compound & symmetry & method & remark & result \\
\hline
NbOBr$_2$ & C2 & SevenNet-l3i5+D3(BJ) (machine-learned potential) & - & volume 22.8 Å³/atom \\
LiBaIrH6 & F-43m, cubic & r²SCAN & without LO-TO splitting & highest zone-center phonon frequency 2047 cm-1 \\